dangling bond on an N atom bonded to two Si and one Ga, near Si3N4/polar-GaN interfaces, 1.1 Å into the amorphous Si3N4 from interface 1, the Ga face, (0001), of GaN against Si3N4, total charge 0, reaction: N-H + H′2 → N-H′ + HH′ / r2SCAN + transition-state theory with a kT/h prefactor (remark: one path at one site in one model; not checked against measurements) / log10 of the zero-point-corrected forward rate per second (at 125 °C) -24.0 / log10 of the zero-point-corrected forward rate per second (at 400 °C) -8.7 / log10 of the zero-point-corrected reverse rate per second (at 125 °C) -24.0 / log10 of the zero-point-corrected reverse rate per second (at 400 °C) -8.7
N dangling bond (back-bonded to two Si) near the nitrided SiO2/Si(110) interface, 0.3 Å into the amorphous SiO2 from interface 2, total charge 0, reaction: N• + H2 → N-H + H / r2SCAN + transition-state theory with a kT/h prefactor (remark: one path at one site in one model; the released atom ends up bonded, not free; not checked against measurements) / log10 of the zero-point-corrected forward rate per second (at 125 °C) 6.4 / log10 of the zero-point-corrected forward rate per second (at 400 °C) 9.3 / log10 of the zero-point-corrected reverse rate per second (at 125 °C) -3.4 / log10 of the zero-point-corrected reverse rate per second (at 400 °C) 3.5
normal Si-O bond near the amorphous SiO2/amorphous InGaZnO4 interface (model 2), 2.1 Å into the amorphous SiO2 from interface 1, total charge 0, reaction: Si-O + HCl → Si-Cl + H-O / HSE06 + transition-state theory with a kT/h prefactor (remark: one path at one site in one model; may include a change elsewhere in the stack; not checked against measurements) / log10 of the zero-point-corrected forward rate per second (at 125 °C) -7.2 / log10 of the zero-point-corrected forward rate per second (at 400 °C) 1.3 / log10 of the zero-point-corrected reverse rate per second (at 125 °C) 8.5 / log10 of the zero-point-corrected reverse rate per second (at 400 °C) 10.5
Si dangling bond (two Si and one O back bonds) near the interface of HfO2 on Si(001) with a SiO2 interlayer, 0.6 Å into the Si from interface 1, the upper (001) face of Si against SiO2, total charge 0, reaction: Si-H + H′2 → Si-H′ + HH′ / HISS + transition-state theory with a kT/h prefactor (remark: one path at one site in one model; more than one step, with one saddle converged; the same calculation in HSE06 missed its lab check) / log10 of the zero-point-corrected forward rate per second (at 125 °C) -11.5 / log10 of the zero-point-corrected forward rate per second (at 400 °C) -1.3 / log10 of the zero-point-corrected reverse rate per second (at 125 °C) -17.6 / log10 of the zero-point-corrected reverse rate per second (at 400 °C) -4.9